Simulation summary

Task: estimate the HSE06 result for triclinic C₁₂H₁₃NO₆ [P1̄].
Answer: computed least direct gap 3.73 eV and computed band gap with spin-orbit coupling 3.68 eV